{"formula": "α-cristobalite SiO2(101) with 4.9 single silanols per nm²", "case": "surface O atom (bonded to Si, and to Mo of the adsorbate; 0.1 Å above the adsorbate-free surface's top heavy atom) beside the adsorbed product of the step O-H* + MoOCl4 → O-MoOCl3* + HCl, coverage 0.61 per nm²", "xc": "r²SCAN ΔSCF on r²SCAN+rVV10 geometries", "remark": "its lab check passed, but had no case like this; the product may have lower forms", "O 1s core-level binding energy (CLBE, from the surface's pre-adsorption vacuum level, aligned to one measured peak) [eV]": 538.09, "E_B(O 1s) − E_B(substrate O 1s) [eV]": 0.12, "initial-state part of BE(O 1s) − BE(substrate O 1s) [eV]": 1.37, "ΔBE_final(O 1s) vs. substrate peak [eV]": -1.25}
{"formula": "gas-phase dissociation SnMe3(O2CH)⁻ (rearranged) → SnMe2(O2CH)⁻ + CH3", "xc": "ωB97M-V//ωB97X-D3(BJ)", "remark": "not checked against measurements", "energy of dissociation at 0 K [eV]": 0.74}
{"formula": "isolated Ag adatom on clean β-Mo2N(001)", "xc": "rev-vdW-DF2", "remark": "the same calculation in r2SCAN+rVV10 missed its lab check on metal adatoms", "atomic adsorption energy with respect to the isolated atom (negative means binding) [eV]": -2.705}
{"formula": "8-formula-unit anatase TiO2 cell containing 1 substitutional Ga_Ti and 1 interstitial H_i", "case": "energetically preferred among sampled configurations, mechanically free, P1 structure, axes a ≤ b of the anatase parent cell", "xc": "DFT-LDA", "remark": "not checked against measurements; includes local shifts around the defects", "site-averaged Ti polar displacement δ_a [angstrom]": 0.018, "average polar shift of Ti in the b direction [angstrom]": 0.011, "average c-axis polar displacement of titanium atoms [angstrom]": 0.027, "ionic polarisation using formal charges [μC/cm²]": 4.2}
{"formula": "wurtzite AlN with Sc on 16.7% of the cation sites", "case": "(0001) film at +1% biaxial strain, one quasi-random Al40Sc8N48 cell, single domain", "xc": "r2SCAN meta-GGA", "remark": "not checked against measurements", "second-order elastic constant C11 [GPa]": 339, "second-order elastic constant C12 [GPa]": 133, "second-order elastic constant C13 [GPa]": 120, "second-order elastic constant C33 [GPa]": 260, "second-order elastic constant C44 [GPa]": 116}
{"formula": "β-Ga2O3", "sg": "#12", "case": "pair made of a native O interstitial and an Al-for-Ga substitution (O_i–Al_Ga), charge -1, spin 1/2, on the Ga site with 6 O at a mean 2.00 Å, about C1 symmetry, nucleus: Ga with 6 O at 1.93 to 2.19 Å, 2.49 Å from the atom with the most spin", "xc": "HSE06 hybrid DFT", "remark": "this charge is never the stable one; the isotropic part lacks core polarization", "⁶⁹Ga isotropic hyperfine coupling [MHz]": -38.5, "axial hyperfine coupling constant b of ⁶⁹Ga (with A∥ = a + 2b) [MHz]": -1.10}
{"formula": "Nb2AlC MAX phase", "case": "r2SCAN lattice parameters and atomic positions", "xc": "r²SCAN + Boltzmann transport with a constant mean free path", "remark": "this method missed its lab check; so anisotropic that a polycrystal's value can lie far from the mean", "weak-field ordinary Hall coefficient at 295 K with the magnetic field along the a axis [×10⁻¹⁰ m³/C]": -3.17, "initial slope dρ_H/dB of the ordinary Hall resistivity at 295 K for B ∥ c (negative if electron-like) [×10⁻¹⁰ m³/C]": -1.30, "ordinary Hall coefficient R_0 in the weak-field limit at 295 K, averaged over directions (negative for electron-like carriers) [×10⁻¹⁰ m³/C]": -2.55}
{"formula": "SiO2/Si(111) interface", "case": "interstitial H (charge +1; 0.7 Å into the Si from the interface; nearest its centre are H at 0.0 Å, Si at 1.6 Å and Si at 1.6 Å) in a stack", "xc": "PBEsol on HSE06 geometries", "remark": "atoms' shifts narrowly missed their lab check; one small model of the interface", "initial-state Si 2p core-electron binding energy shift (ΔCEBE) induced by the defect on one atom lying 1.6 Å from its centre, the lower in value of 2 classes at that radius [eV]": 0.96, "defect-induced ΔE_B(Si 2p) (initial state, one atom 1.6 Å from the defect center, higher of 2 distinct values there) [eV]": 1.02, "change in initial-state O 1s binding energy caused by the defect at one atom 2.6 Å from its centre [eV]": 0.75, "initial-state contribution to the defect-induced Si 2p binding-energy shift ΔE_B, averaged over 2 atoms 3.1 Å from the defect center (algebraically lower of 2 distinct shifts at that distance) [eV]": 0.43, "defect-induced ΔE_B(Si 2p) (initial state, one atom 3.1 Å from the defect center, higher of 2 distinct values there) [eV]": 0.52, "change in initial-state Si 2p binding energy caused by the defect at one atom 3.2 Å from its centre [eV]": 0.49}
{"formula": "amorphous 1:1:2 indium-gallium-zinc oxide", "case": "Zn atom (bonded to 5 O at 2.01 to 2.18 Å), undefected host, quenched structure no. 6", "xc": "HSE06 on r²SCAN geometries", "remark": "such values missed their lab check; a learned potential made the glass", "electric quadrupole interaction constant C_Q(⁶⁷Zn) [MHz]": -10.0}
{"formula": "O + Ta system (two neutral atoms in free space)", "case": "lowest electronic state identified", "xc": "scalar-relativistic r²SCAN", "highest occupied one-electron energy level at an internuclear separation of 0.5 Å [eV]": -3.72, "highest occupied one-electron energy level at an internuclear separation of 0.6 Å [eV]": -4.09, "highest occupied one-electron energy level at an internuclear separation of 0.7 Å [eV]": -2.87, "highest occupied one-electron energy level at an internuclear separation of 0.8 Å [eV]": -3.20, "highest occupied one-electron energy level at an internuclear separation of 0.9 Å [eV]": -3.51, "highest occupied one-electron energy level at an internuclear separation of 1 Å [eV]": -3.36}
{"formula": "amorphous Al2O3 film on amorphous InGaZnO4", "case": "O atom (bonded to 1 Ga at 1.78 Å and 2 Zn at 1.95 to 1.96 Å; 4.0 Å from the defect's centre; 1.3 Å into the amorphous InGaZnO4 from the interface) at an O vacancy with added N (charge +2; spin moment 1 μB; 2.6 Å into the amorphous InGaZnO4 from the interface) in a stack", "xc": "r²SCAN ΔSCF on HSE06 geometries", "remark": "atoms' shifts narrowly missed their lab check; one small model of the interface; the mean of any spin-split line; includes a wider rearrangement of the stack; atoms move off their sites", "O 1s core-level shift (CLS) referenced to the same atom in the defect-free cell [eV]": 1.12}
{"formula": "gas-phase reaction MoO2Br2 + NH3 → MoO2Br(NH2) + HBr", "xc": "transition-state theory on CCSD(T)//PBE0-D3(BJ)", "remark": "not checked against measurements; the barrier from the reactants' complex may be much higher", "log10 of the rate per molecule in s⁻¹ at a co-reactant partial pressure of 100 Pa and 200 °C": -6.0, "log10 of the rate per molecule in s⁻¹ at a co-reactant partial pressure of 100 Pa and 300 °C": -4.4, "log10 of the rate per molecule in s⁻¹ at a co-reactant partial pressure of 100 Pa and 400 °C": -3.3}
{"formula": "Pt(cod) adsorbed on Pt(111)", "case": "cod: 1,5-cyclooctadiene", "xc": "r²SCAN+rVV10//rev-vdW-DF2", "remark": "the same calculation in rev-vdW-DF2 missed its lab check", "energy of formation from Pt(s), CH4(g) and H2(g) [eV]": 6.68}
{"formula": "interstitial C solute at the θ-CuAl2 symmetric tilt grain boundary with boundary plane (112) and tilt axis [1-10]", "case": "1.21 solute atoms/nm²", "xc": "r2SCAN meta-GGA", "remark": "not checked against measurements; may include another fault beside the boundary; a lower structure may exist", "E_seg (best site, relative to the matching site in bulk CuAl2, negative if bound) [eV]": -0.30}
{"formula": "aqueous Ga(OH)2(H2O)-OGa(OH)2(H2O) + H2SO4 reaction (Ga–O cleavage, Ga2O3 cluster model)", "case": "via initial addition of the incoming ligand to the metal, 1 M etchant as a preformed complex, 3 added explicit waters", "xc": "ωB97M-V/SMD//B3LYP-D4", "remark": "this method missed its lab check; the change with temperature is unreliable; the metal has fewer neighbors than in many solids, so may react far more easily than its film; the metal may hold too few waters; ωB97M-V's barriers on metals are below measured ones; forms with a further bridge, which can be much lower, were left out", "Gibbs energy of activation at 80 °C taken as the largest increase from the reactants or any preceding minimum [kJ/mol]": 57.4, "log₁₀(k_TST/s⁻¹) per bond (80 °C, [preassociated etchant] = 1 M)": 4.4, "Gibbs energy of activation at 160 °C taken as the largest increase from the reactants or any preceding minimum [kJ/mol]": 58.6, "log₁₀(k_TST/s⁻¹) per bond (160 °C, [preassociated etchant] = 1 M)": 5.9}
{"formula": "pristine Cu(111)", "case": "reaction AlEt3 → C6H14Al* + H* (by C-H scission; AlEt3 = triethylaluminium), lateral cell area 0.88 nm², under 10 Pa of gas", "xc": "transition-state theory on rev-vdW-DF2//r²SCAN+rVV10", "remark": "this method missed its lab check on sticking probabilities; crowded by its periodic images", "k_B T² d ln k/dT for the reaction from the adsorbed state at 250 °C [eV]": 0.80, "log10 of the surface reaction rate constant relative to the adsorbed state, k in s⁻¹, T = 250 °C": 5.6, "log10 of the rate constant of the reverse reaction in s⁻¹ at 250 °C": 8.1, "log10 of the fraction of impinging molecules that react at 250 °C": -3.4}
{"formula": "(0001) surface of β-Si3N4 covered by 6.0 NH2 and 6.0 NH per nm²", "case": "reaction N-ZrCl3* + NH3 → N-ZrCl2(NH2)* + HCl (co-reactant's ligand exchange; following N-H* + ZrCl4 → N-ZrCl3* + HCl; the grafted Zr is bonded to one N and three NH2 of the surface), surface cell area 1.50 nm²", "xc": "HSE06-D3(BJ)//r²SCAN+rVV10", "remark": "r2SCAN+rVV10 missed its lab check on barriers; the saddle may be that of another motion", "E_a (relative to the adsorbed state) [eV]": 1.43, "E_TS − E(separated reactants) [eV]": 0.93, "activation energy of the reverse reaction starting from an intermediate [eV]": 1.21, "overall reaction barrier, maximum energy rise from any state to a subsequent state, including product desorption [eV]": 1.88}
{"formula": "amorphous In-Ga-O with In:Ga = 3:1", "case": "In atom (bonded to 6 O at 2.15 to 2.34 Å), undefected host, quenched structure no. 4", "xc": "r²SCAN with semicore states", "remark": "such values missed their lab check, which had only other elements; a learned potential made the glass", "¹¹⁵In NMR quadrupolar coupling parameter C_Q [MHz]": -174}
{"formula": "diamond cubic Si", "case": "interstitial Os atom (Os_i), charge -1, spin 1/2, about D2d symmetry, nucleus: Os with 10 Si at 2.46 to 2.71 Å, part of the defect and with the most spin", "xc": "DD-PBE0 on HSE06 geometries", "remark": "transition-metal guests' couplings missed their lab check; the orbital term is left out, and may be large; the isotropic part lacks core polarization", "¹⁸⁹Os anisotropic hyperfine parameter b (A_∥ = a + 2b) [MHz]": -26.7}
{"formula": "the aqueous cleavage of the P-O bond of PO(OH)2-OSi(OH)3 (a cluster model of phosphosilicate glass) by OH⁻", "case": "3 further explicit waters, etchant at 1 mol/L, direct path with no adduct", "xc": "r²SCAN-D4/SMD//B3LYP-D4", "remark": "this method missed its lab check", "G(reactant complex) − G(separated reactants) at 25 °C [kJ/mol]": -98.8, "Gibbs energy of the transition state relative to the separated reactants (P-O forms, P-O breaks and H transfer, 25 °C) [kJ/mol]": 23.9, "G(product complex) − G(separated reactants) at 25 °C [kJ/mol]": -98.3}
{"formula": "NiSi2 ALD (thermal, substrate: Si-terminated NiSi2(111), pulse 1: Ni(N,N'-dimethylacetamidinate)2, pulse 2: SiH3Cl)", "case": "doses: 10 Pa for 2 s then 100 Pa for 10 s, with 5 s purges, Me-amd: N,N'-dimethylacetamidinate", "xc": "a mean-field microkinetic model on r²SCAN+rVV10//rev-vdW-DF2 (worse than guessing on published processes)", "remark": "this model missed its lab check; growth from the precursor alone may be false; the precursor already loosens a ligand as it lands; the model has no sink for the precursor's carbon, so any that stays limits growth; saturation is unsure, as dense layers rebuild the surface; no growth of NiSi2, with solid Si3N4 favoured; that may be false, as this functional puts deposition too far uphill", "net Ni gain per ALD cycle at a substrate temperature of 100 °C [atoms/nm²]": 0.00, "net Si gain per ALD cycle at a substrate temperature of 100 °C [atoms/nm²]": 0.00}
{"formula": "Cu substituting for Co at the coincidence interface of Si-terminated CoSi2(111) with N-terminated WC-type TaN(0001)", "case": "Γ = 1/0.86 atoms/nm², 7:12 interface supercell, twisted by 10.9°, TaN lattice strained -2.2% and -2.2%", "xc": "r2SCAN meta-GGA", "remark": "this method missed its lab check; an idealized interface, with no sites tried inside the TaN; a lower structure may exist; the clean interface may be only metastable; the conductor would break within itself first; the fracture surfaces are metastable", "Rice-Wang strengthening energy per solute atom (positive = strengthening, negative = embrittling), solute remaining on the CoSi2 surface [eV]": -0.38, "change in work of separation per unit area, solute on the CoSi2 fracture surface [J m-2]": -0.07}
{"formula": "N dopant at the O site of amorphous In-Zn-O with cation ratio In:Zn = 2:1", "case": "Fermi level at the conduction band edge, reference states ½N2 and ½O2, oxygen site with original nearest neighbors Zn (1.90 Å) and In (2.05, 2.08 Å)", "xc": "HSE06 hybrid DFT", "remark": "a learned potential made the glass; not checked against measurements, and a related check on crystals missed; a single hole may be bound too weakly; one site in one model", "E_f (q = 0) [eV]": 4.39}
{"formula": "m-HfO2", "case": "Te-for-O substitution (Te_O), 3-fold Hf-coordinated O site, mean distance 2.08 Å, total magnetic moment 0 μB for q = +2 and 1 μB for q = +1", "xc": "r2SCAN meta-GGA", "remark": "it has rearranged away from the named sites; one charge is never the lowest (negative U); such barriers missed their lab check, and real ones can be far lower", "Marcus barrier for conduction-band electron capture by the +2 charge state [eV]": 0.09}